Calculated properties

Fe₄Ge₇Sn [Amm2], (100) biaxial strain, ε = +2% by GGA-PBE -> electronic density of states near the Fermi level (within about 0.4 eV) 0.519 states/eV per atom, DOS spin polarization near E_F -21.34 %, largest local spin magnetic moment μ_spin 1.378 μB
Bi₄Se₃Te₃, ultrathin sheet, +0.75% in-plane biaxial strain by HSE06@PBE -> calculated electronic band gap 1.25 eV
δ-CsI₃Pb [Pnma] by PBE0@PBE -> calculated electronic band gap 3.83 eV
calcite-type BGaO₃, (0001) biaxial strain, ε = +1.2% by r²SCAN -> average electron effective mass 0.55 m0
anatase (O₂Ti), pressurized to 6 GPa by DFT-LDA -> calculated E_g^dir 2.347 eV; vs lab value: O2Ti (anatase, I41/amd) at ambient pressure: smallest direct gap 3.5 eV
B₄Gd₂Rh₅ [Fmmm] by PBE+U -> lattice parameter a 5.471 Å, unit-cell parameter b 9.822 Å, unit-cell parameter c 11.33 Å
Cu₁₉Ni₂Pd₇ [P4/mmm] by GGA-PBE -> calculated E_CBM − E_VBM over the mesh k-points only (may exceed the true E_g, taken as 0 if below 0.1 eV) 0.00 eV
AlFeP₂S₆, ultrathin sheet by GGA-PBEsol -> ionization energy 4.43 eV